We ran r²SCAN on BaNiSi3 in I4mm and found that its reflectivity (450 nm) is 51 %, its reflectivity (550 nm) is 48 %, its reflectivity (633 nm) is 47 % and its reflectivity (650 nm) is 47 %.

When orthorhombic YAu2Si in Cmcm is calculated with r²SCAN, the reflectivity (450 nm) is 53 %, the reflectivity (550 nm) is 52 %, the reflectivity (633 nm) is 47 % and the reflectivity (650 nm) is 47 %.

When orthorhombic Mg4In2Ga in Cmcm is calculated with r²SCAN, the reflectivity (450 nm) is 80 %, the reflectivity (550 nm) is 77 %, the reflectivity (633 nm) is 77 % and the reflectivity (650 nm) is 77 %.

When FePtAu2 in P4mm is calculated with r²SCAN, the reflectivity (450 nm) is 55 %, the reflectivity (550 nm) is 63 %, the reflectivity (633 nm) is 64 % and the reflectivity (650 nm) is 64 %.

When orthorhombic Pd4Sb in Cmmm is calculated with r²SCAN, the reflectivity (450 nm) is 54 %, the reflectivity (550 nm) is 56 %, the reflectivity (633 nm) is 57 % and the reflectivity (650 nm) is 58 %.

When Nb2CSb2 in R-3m is calculated with r2SCAN+rVV10, the reflectivity (450 nm) is 53 %, the reflectivity (550 nm) is 53 %, the reflectivity (633 nm) is 53 % and the reflectivity (650 nm) is 53 %.

When CaPdAs2 in Cmcm is calculated with r²SCAN, the reflectivity (450 nm) is 39 %, the reflectivity (550 nm) is 49 %, the reflectivity (633 nm) is 56 % and the reflectivity (650 nm) is 56 %.

We ran r²SCAN on tetragonal BaAu4In2 in I4/mcm and found that its reflectivity (450 nm) is 60 %, its reflectivity (550 nm) is 58 %, its reflectivity (633 nm) is 59 % and its reflectivity (650 nm) is 58 %.